NbVSe4 [P2/m] | r2SCAN+rVV10 | work function of the layer 5.45 eV | layer thickness z_max − z_min from atomic coordinates 3.24 Å | lattice strain on going from bulk to free-standing monolayer 0.0 % | interlayer spacing in the crystal 6.38 Å | shortest interatomic distance between layers 3.70 Å
Pt2RhS6 [C2/m] | r2SCAN+rVV10 | work function of the layer 6.46 eV | single-layer total magnetization 0.99 μB per formula unit | layer thickness z_max − z_min from atomic coordinates 2.54 Å | interlayer spacing in the crystal 5.29 Å | shortest interatomic distance between layers 3.46 Å
Nb2WS6 [C2/m] | r2SCAN+rVV10 | work function of the layer 5.70 eV | layer thickness z_max − z_min from atomic coordinates 3.23 Å | interlayer spacing in the crystal 6.06 Å | shortest interatomic distance between layers 3.50 Å
MnVS4 [P2/m] | r2SCAN+rVV10 | work function of the layer 6.00 eV | single-layer total magnetization 4.01 μB per formula unit | layer thickness z_max − z_min from atomic coordinates 2.74 Å | lattice strain on going from bulk to free-standing monolayer -0.5 % | interlayer spacing in the crystal 5.59 Å | shortest interatomic distance between layers 3.46 Å